Calculated properties

Pm6IO12 (R-3) by DFT-r2SCAN → heat of formation -3.03 eV atom⁻¹
Li2PbSnCl8 (P-1) by DFT-HSE06 → calculated band gap E_g 3.51 eV